Calculated properties

Q: What does WC give for the W_Nb defect in ordered Ta0.5Nb0.5C (space group #166) (site fraction 1/7)?
A: The DOS near EF (about ±0.4 eV) is 0.353 states/eV per atom.

Q: What does DFT (LDA) give for the Hf_Zr defect in ZrCl3 (space group #193) (site fraction 1/6) (remark: doubtful)?
A: The DOS near EF (about ±0.4 eV) is 0.294 states/eV per atom.

Task: estimate the r²SCAN+SOC result for TaNb3C3 (space group R3m) (under +1.5% of biaxial strain in the (0001) plane (on the ordered crystal's own axes)).
Answer: DOS near EF (about ±0.4 eV) 0.355 states/eV per atom

Q: What does DFT-PBE give for the Ta_Hf defect in ordered HfGe0.5Si0.5Te (space group #115) (site fraction 1/8)?
A: The DOS near EF (about ±0.4 eV) is 0.240 states/eV per atom.

Q: What does WC give for Ag4Al (space group R-3m)?
A: The DOS near EF (about ±0.4 eV) is 0.290 states/eV per atom.

Q: What does DFT-PBE give for the Va_Mo^0 defect in A15 AlMo3 (32-atom simulation cell)?
A: The DOS near EF (about ±0.4 eV) is 0.554 states/eV per atom.

Task: estimate the DFT (LDA) result for Ga4Al2N5P (space group P3m1).
Answer: DOS near EF (about ±0.4 eV) 0.052 states/eV per atom

Task: estimate the DFT (LDA) result for Hg2STe (space group R3m).
Answer: DOS near EF (about ±0.4 eV) 0.092 states/eV per atom

Q: What does LDA (VWN) give for the H_i^0 defect in Cu (27-atom simulation cell)?
A: The DOS near EF (about ±0.4 eV) is 0.283 states/eV per atom.

Task: estimate the DFT-PBEsol result for the Va_B^0 defect (next to 2 B, 3 Co, 2 Fe and 2 Ni) in NiCo2FeB4 (space group #38) (24-atom simulation cell).
Answer: DOS near EF (about ±0.4 eV) 0.637 states/eV per atom, spin polarisation in the vicinity of the Fermi level -10.03 %, total spin magnetic moment of the cell 1.565 Bohr magnetons and largest local magnetic moment (spin contribution) 0.599 Bohr magnetons

Q: What does DFT-r2SCAN give for W substituting for Bi in PtBiTe (space group P213) (25% W)?
A: The DOS near EF (about ±0.4 eV) is 0.620 states/eV per atom.

Q: What does WC give for Hf2CN (space group #123)?
A: The DOS near EF (about ±0.4 eV) is 0.213 states/eV per atom and the energy relative to the composition-weighted average of HfN and HfC in their Fm-3m forms is -64.10 meV atom⁻¹.

Task: estimate the DFT (LDA) result for ordered W0.5Mo0.5Te2 (space group #6) (remark: doubtful: the k-mesh, or the interpolation on it, may be too coarse).
Answer: DOS near EF (about ±0.4 eV) 0.343 states/eV per atom

Q: What does DFT-PBEsol give for ordered Ta0.6Nb0.4C (space group #166)?
A: The DOS near EF (about ±0.4 eV) is 0.330 states/eV per atom.

Q: What does DFT-PBEsol give for the As_Si defect (site 2 of 7) in Sn5Si7 (space group #8) (doped with 7.14% arsenic)?
A: The DOS near EF (about ±0.4 eV) is 0.168 states/eV per atom.

Task: estimate the DFT-PBEsol result for the Va_Ti^0 defect (site 2 of 3) in a sheet of ordered Zr0.5Ti1.5Te2P (20-atom simulation cell).
Answer: DOS near EF (about ±0.4 eV) 0.522 states/eV per atom